Formula; Space group; Functional; Remark; Magnetic moment [μB per atom]
MgTiAu2Si2; P-6m2; DFT-LDA; -; 0.0
FePtNi; I4mm; HSE06 hybrid DFT; doubtful: it relaxed to a cell whose proportions differ from the given one's by over 8%; 1.6